Computed values

the reaction SiH2F2* → SiHF2* + H* on Si-terminated Mo3Si(110) by RPBE//rev-vdW-DF2 (remark: not checked against measurements) => reaction energy (each species adsorbed separately) 0.39 eV
amorphous TiO2 with 4.1 OH per 100 Å² of surface, reaction O-[C5H13O2Si]* + Hf(NMe2)4 → O-Hf(NMe2)3* + [C5H13O2Si]NMe2* (Hf(NMe2)4 = tetrakis(dimethylamido)hafnium) at a full inhibitor layer of trimethoxy(propyl)silane (bound by Si(nPr)(OMe)3 + H* → SiC5H13O2* + CH4O; 2.0 per nm²), less one molecule per cell,, simulation cell cross-section 1.46 nm² by optB88-vdW//r2SCAN+rVV10 (remark: not checked against measurements; one patch of a glass that a learned potential made; other bonds change too) => reaction energy (from the separated reactants to the adsorbed products) -0.90 eV
reaction Al(iPr-amd)* → Al* + iPr-amd* on Cu(111), iPr-amd: N,N'-diisopropylacetamidinate by rev-vdW-DF2 (remark: this method puts whole depositions too far uphill) => reaction energy (each species adsorbed separately) 1.78 eV
Si3N4 (amorphous, 4.3 NH2/nm² and 4.3 NH/nm²) with the adsorbate from Mo(cht)(CO)3 → Mo(cht)(CO)2* + CO, reaction Mo(cht)(CO)2* + H2 → Mo(cht)(CO)2(H2) (which leaves the surface), simulation cell cross-section 1.16 nm² by optB88-vdW//r2SCAN+rVV10 (remark: not checked against measurements; its edge-sharing tetrahedra may be unusually reactive; one patch of a glass that a learned potential made; the slab has a lower form) => reaction energy (from the separated reactants to the adsorbed products) 0.57 eV, reaction energy (from the separated reactants to the separated products) 1.32 eV, desorption energy of the gaseous product 0.75 eV
cyclo[CH(SiCl2)CHCHCHCH]* → cyclo[CH(SiCl)CHCHCHCH]* + Cl* on Si-terminated IrSi(011) (b < a < c) by optB88-vdW//rev-vdW-DF2 (remark: not checked against measurements) => reaction energy (each species adsorbed separately) 0.06 eV
Cl-covered Si(001)-2×1, reaction SiH4(g) + Cl* → SiH3* + HCl(g) (exchange with a surface group; the two bonds swap partners) at a surface Si atom, 2.36 nm² cell by r2SCAN+rVV10 (remark: not checked against measurements; other bonds change too) => reaction energy (from the separated reactants to the separated products) 0.61 eV, reaction energy (from the separated reactants to the adsorbed products, before desorption) 0.71 eV
elementary step N2H4* + Cl* → NH2NH* + HCl* on Rh(111) by r2SCAN+rVV10//rev-vdW-DF2 (remark: not checked against measurements; the slab's lower magnetic state isn't used) => reaction energy (each species adsorbed separately) 1.23 eV
the reaction CH2* → CH* + H* on Co/Si-terminated CoSi(100) by optB88-vdW//rev-vdW-DF2 (remark: not checked against measurements) => reaction energy (each species adsorbed separately) 0.24 eV